{"compound": "clean Mo(110) compared with amorphous SiO2 with an OH density of 4.1 nm⁻²", "system": "initial uptake of trimethylgallium after the inhibitor aniline (100 Pa; a layer with a one-molecule gap in each cell wherever it stays), precursor at 10 Pa", "method": "transition-state theory on optB88-vdW//r2SCAN+rVV10 (no better than guessing on published processes)", "remark": "r2SCAN+rVV10 missed its lab check on sticking probabilities; first steps on ideal surfaces, not a film's selectivity; one patch of a glass that a learned potential made; the slab has a lower form; this approach missed its lab check on selectivity; uptake on Mo(110) may be too high", "log10 of the relative uptake rate on Mo(110) versus SiO2 at 150 °C": 0.1, "log10 of the relative uptake rate on Mo(110) versus SiO2 at 250 °C": 0.7}